DFT results

We ran HSE06 hybrid DFT on monoclinic Li5TaO5 (C2/m) and found that its theoretical Eg is 5.33 eV.
We ran EAM (force field) on rhombohedral AuAg (R-3m) (R-3m symmetry prior to optimization) and found that its average volume per atom is 17.0 Å^3/atom.
When InGaS2 (R3m) is calculated with PET-OMAD-S+D3(BJ) (machine-learned potential), the lowest optical-branch frequency at the BZ center (negative for an imaginary mode) is 58.17 1/cm.
When orthorhombic IrWO5 (Amm2) (+1% strain applied along the [010] axis) is calculated with r2SCAN meta-GGA, the theoretical Eg is 0.00 eV.
When tetragonal CaLa4HgSe8 (I-4) is calculated with HSE03, the theoretical Eg^dir is 1.004 eV.
When hexagonal Ti4ZnSnN2 (P-6m2) ((0001) in-plane biaxial strain of +1%) is calculated with DFT-LDA, the average volume per atom is 13.2 Å^3/atom.
We ran DFT (PBEsol) on orthorhombic YNbCoAu (Amm2) (at a pressure of 12 GPa) and found that its average volume per atom is 16.9 Å^3/atom.
When a two-dimensional crystal of In3GaSe3S (biaxial in-plane strain ε = -1.5%) is calculated with MS2 (remark: doubtful), the EA is 4.21 eV.
When CdMnTe2 (Cm) is calculated with mBJ, the net magnetic moment μ is 0.00 Bohr magnetons per atom.
We ran SevenNet-l3i5 (machine-learned potential) on ZnAl6SnN8 (Pm) and found that its B0 is 178 GPa.
We ran rVV10 on trigonal SnGeS4 (P-3m1) (keeping the SnGeSe4 lattice) and found that its avg. NN distance rNN is 2.623 Å and its mean bond length between the S site and its 3 nearest neighbours is 2.623 Å.
When zinc-blende GeC is calculated with PBE+D3(BJ) (remark: without LO-TO splitting), the highest Γ-point phonon frequency is 659 1/cm.